Simulation summary

## C6* chain scission to CCCCC* and C* over Si-terminated NbSi2(10-12), chain-C6: a chain of bare carbon atoms
rev-vdW-DF2 results
remark: this method missed its lab check; the surface itself rearranges
activation barrier from the adsorbed reactant: 2.05 eV

## non-crystalline In–Ga–Zn oxide with [In]:[Ga]:[Zn] = 2:1:2, O atom (bonded to 2 In and 1 Ga; to 2 In, 1 Ga and 1 Zn without the defect; 3.05 Å from the defect) at interstitial H (charge -1; as a hydroxyl; nearest metals Zn at 2.5 Å, In at 2.6 Å, Ga at 2.6 Å, Zn at 2.6 Å and Zn at 2.7 Å)
r2SCAN results
remark: such values missed their lab check; a learned potential made the glass; it may ionize in a larger cell; metals trap two of the electrons, and in HSE06 such forms are almost never as stable as charge +1
quadrupole coupling C_Q of ¹⁷O: 4.46 MHz
field-gradient asymmetry η: 0.60